First-principles data

| crystal | system | functional | remark | result |
|---|---|---|---|---|
| gas-phase reaction Nb(NtBu)Br3 → Nb(NtBu)Br2 + Br | - | a collision-limit estimate on ωB97M-V//PBE0-D3(BJ) | not checked against measurements | upper bound on log10(k∞/s⁻¹) at 200 °C -21.6; upper bound on log10(k∞/s⁻¹) at 300 °C -14.7; upper bound on log10(k∞/s⁻¹) at 400 °C -9.7 |
| gas-phase reaction TaCl(NH2)4 → TaCl(NH2)3 + NH2 | - | a collision-limit estimate on r2SCAN-D4//PBE0-D3(BJ) | not checked against measurements | upper bound on log10(k∞/s⁻¹) at 200 °C -19.7; upper bound on log10(k∞/s⁻¹) at 300 °C -12.9; upper bound on log10(k∞/s⁻¹) at 400 °C -8.2 |
| gas-phase reaction SiCl3(acac) → SiCl3 + acac | acac: acetylacetonato | a collision-limit estimate on CCSD(T)//PBE0-D3(BJ) | not checked against measurements | upper bound on log10(k∞/s⁻¹) at 200 °C -23.6; upper bound on log10(k∞/s⁻¹) at 300 °C -15.8; upper bound on log10(k∞/s⁻¹) at 400 °C -10.4 |
| gas-phase reaction Ir(thd)(C2H4)2 → Ir(thd)(C2H4) + C2H4 | thd: 2,2,6,6-tetramethyl-3,5-heptanedionato | a collision-limit estimate on ωB97M(2)//PBE0-D3(BJ) | not checked against measurements | upper bound on log10(k∞/s⁻¹) at 200 °C -7.6; upper bound on log10(k∞/s⁻¹) at 300 °C -2.9; upper bound on log10(k∞/s⁻¹) at 400 °C 0.4 |
| gas-phase reaction Ge(iPrCp)2 → Ge(iPrCp) + iPrCp | - | a collision-limit estimate on ωB97M(2)//PBE0-D3(BJ) | not checked against measurements | upper bound on log10(k∞/s⁻¹) at 200 °C -9.6; upper bound on log10(k∞/s⁻¹) at 300 °C -4.1; upper bound on log10(k∞/s⁻¹) at 400 °C -0.3 |
| gas-phase reaction AgCl(thf) → AgCl + THF | thf: tetrahydrofuran | a collision-limit estimate on r2SCAN-D4//PBE0-D3(BJ) | not checked against measurements | upper bound on log10(k∞/s⁻¹) at 200 °C 5.9; upper bound on log10(k∞/s⁻¹) at 300 °C 7.9; upper bound on log10(k∞/s⁻¹) at 400 °C 9.3 |
| gas-phase reaction Ga(CF3)Cl2 → Ga(CF3)Cl + Cl | - | a collision-limit estimate on r2SCAN-D4//PBE0-D3(BJ) | not checked against measurements | upper bound on log10(k∞/s⁻¹) at 200 °C -27.9; upper bound on log10(k∞/s⁻¹) at 300 °C -20.1; upper bound on log10(k∞/s⁻¹) at 400 °C -14.7 |
| gas-phase reaction RhCp(CO)(PMe3) → RhCp(PMe3) + CO | - | a collision-limit estimate on CCSD(T)//PBE0-D3(BJ) | not checked against measurements; a ground state's spin is unsure | upper bound on log10(k∞/s⁻¹) at 200 °C -9.4; upper bound on log10(k∞/s⁻¹) at 300 °C -4.5; upper bound on log10(k∞/s⁻¹) at 400 °C -1.1 |
| gas-phase reaction BH2Me → BH2 + Me | - | a collision-limit estimate on ωB97M(2)//PBE0-D3(BJ) | not checked against measurements | upper bound on log10(k∞/s⁻¹) at 200 °C -31.6; upper bound on log10(k∞/s⁻¹) at 300 °C -23.0; upper bound on log10(k∞/s⁻¹) at 400 °C -17.0 |
| gas-phase reaction Ag(allyl) → Ag + allyl | - | a collision-limit estimate on ωB97M(2)//PBE0-D3(BJ) | not checked against measurements | upper bound on log10(k∞/s⁻¹) at 200 °C 1.7; upper bound on log10(k∞/s⁻¹) at 300 °C 4.1; upper bound on log10(k∞/s⁻¹) at 400 °C 5.8 |
| the gas-phase reaction Mg(acac)2(OMe2) → Mg(acac)2 + Me2O | acac: acetylacetonato | a collision-limit estimate on ωB97M-V//PBE0-D3(BJ) | not checked against measurements | upper bound on log10(k∞/s⁻¹) at 200 °C 12.6 |
| gas-phase reaction ScCl3(CO) → ScCl3 + CO | - | a collision-limit estimate on ωB97M-V//PBE0-D3(BJ) | not checked against measurements | upper bound on log10(k∞/s⁻¹) at 200 °C 10.1; upper bound on log10(k∞/s⁻¹) at 300 °C 11.3; upper bound on log10(k∞/s⁻¹) at 400 °C 12.1 |
| the gas-phase reaction WO2Br2 → WOBr2 + O | - | a collision-limit estimate on ωB97M-V//PBE0-D3(BJ) | not checked against measurements; unsure, as CCSD(T) disagrees; a ground state's spin is unsure | upper bound on log10(k∞/s⁻¹) at 200 °C -53.5; upper bound on log10(k∞/s⁻¹) at 300 °C -41.1; upper bound on log10(k∞/s⁻¹) at 400 °C -32.3 |
| gas-phase reaction Cu(nacnac)(NMe3) → Cu(nacnac) + NMe3 | nacnac: N,N'-dimethyl-2,4-pentanediiminato | a collision-limit estimate on ωB97M(2)//PBE0-D3(BJ) | not checked against measurements | upper bound on log10(k∞/s⁻¹) at 200 °C 8.8; upper bound on log10(k∞/s⁻¹) at 300 °C 10.5; upper bound on log10(k∞/s⁻¹) at 400 °C 11.7 |
| the gas-phase reaction GeMeCl3 → GeMeCl2 + Cl | - | a collision-limit estimate on ωB97M(2)//PBE0-D3(BJ) | not checked against measurements | upper bound on log10(k∞/s⁻¹) at 200 °C -26.2; upper bound on log10(k∞/s⁻¹) at 300 °C -18.5; upper bound on log10(k∞/s⁻¹) at 400 °C -13.2 |
| gas-phase reaction BMe2(nBu) → BMe2 + nBu | - | a collision-limit estimate on ωB97M-V//PBE0-D3(BJ) | not checked against measurements | upper bound on log10(k∞/s⁻¹) at 200 °C -27.0; upper bound on log10(k∞/s⁻¹) at 300 °C -18.7; upper bound on log10(k∞/s⁻¹) at 400 °C -12.9 |